According to r²SCAN+rVV10, an Al atom (in C4H10AlO; bonded to O and C, and to 2 O of the surface) of the adsorbed product of the step O-H* + AlMe2(OiPr) → O-AlMe(OiPr)* + CH4 on hydroxylated α-Al2O3(0001), with 15.3 bridging OH per nm² (coverage 0.73 per nm²) (remark: the product may have lower forms) has an Al-O bond distance of 1.80 angstrom, an Al-C bond distance of 1.97 angstrom, a shortest Al(adsorbate)–O(surface) bond length of 1.77 angstrom, a maximum Al–O bond distance to the substrate of 1.90 angstrom and a vertical distance above the highest heavy atom of the adsorbate-free surface of 1.3 angstrom.